Crystal & Space group & Functional & Remark & Result \\
\hline
Zn₃Ti₃C & Fd3̄m & r2SCAN+DMFT at 600 K with a fixed double counting & - & minimum of the magnetic-ion character at the VBM and at the CBM (DMFT, 0 if gapless or if the gap is set by a wide band) 0.00 % \\
Nb₂CoO₆ & P4₂/mnm & DFT-HSE06 & - & computed Eg (direct) 3.10 eV \\
Fe₆Ge₅ (201) & C2/m & DFT-r2SCAN & - & surface energy 1.28 J/m2 \\
AuSc₂ (201) & Pnma & DFT-r2SCAN & - & surface energy 1.49 J/m2 \\
NiTa & R3̄m & DFT-r2SCAN & - & computed band gap 0.00 eV \\
SnMgNa₂Se₄ & I4̄ & DFT-r2SCAN & - & crystal density 3.56 g/cc; E_coh 3.22 eV/atom \\
Cr₃GeN & P4̄2₁m & DFT-r2SCAN & - & G-modulus 65 GPa; Young's modulus (Y) 167 GPa \\
BeCd₃S₄ & I4̄2m & DFT-r2SCAN & - & E_f -0.88 eV/atom \\
Ga₃Ca₃N₅ & P1̄ & DFT-r2SCAN & - & volume per atom 13.8 A^3/atom \\
In₃PdSr (110) & I4mm & DFT-r2SCAN & - & E_vac − EF 3.52 eV \\
Mg₅Pr₄Ge₆ (043) & Cmc2₁ & DFT-r2SCAN & - & surface energy 1.07 J/m2 \\
GaBa₃O₅ (211) & I4/mcm & DFT-r2SCAN & perhaps lowered by a distortion & surface energy 0.58 J/m2 \\